First-principles data

| formula | space group | method | result |
|---|---|---|---|
| BaCuO6I | P-31c | SevenNet-l3i5 (machine-learned potential) | bulk modulus B0 80 GPa |
| Ni2In3Bi | Fmm2 | DFT-r2SCAN | lowest optical phonon frequency at Γ (imaginary shown as negative) 79.23 cm-1 |